## BaPbF2I2 [R-3m]
SevenNet-0 (machine-learned potential) results
remark: without LO-TO splitting
highest zone-center phonon frequency: 216 cm⁻¹

## TaNb4CN4 [P-6m2]
PET-OMAD-S (machine-learned potential) results
remark: without LO-TO splitting
highest zone-center phonon frequency: 664 cm⁻¹

## TaNb3P4 [Pmm2]
r²SCAN results
remark: without LO-TO splitting
highest zone-center phonon frequency: 395 cm⁻¹

## B4SbAs2P [P-42m]
GFN1-xTB (tight binding) results
remark: without LO-TO splitting
highest zone-center phonon frequency: 748 cm⁻¹